{"formula": "Ge2SiC(11-20) surface", "sg": "R3m, no. 160", "case": "7.1 Å thick", "xc": "GGA-PBE", "work function [eV]": 4.6}